First-principles data

| compound | system | method | remark | d_min(H···N) for O-H···N hydrogen bonds donated by the surface [angstrom] | largest change in nitrogen-hydrogen bond length on adsorption [angstrom] | largest change in carbon-nitrogen bond length on adsorption [angstrom] | largest C-C bond length change upon adsorption [angstrom] |
|---|---|---|---|---|---|---|---|
| N,N'-dimethyl-2,4-pentanediimine (enamine) adsorbed on α-cristobalite SiO2(101) with 4.9 single silanols per nm² | non-dissociative adsorption, θ = 0.61 nm⁻² | r²SCAN+rVV10 | at best metastable, as a reacted form is lower in r2SCAN+rVV10 | 1.59 | -0.020 | 0.011 | 0.010 |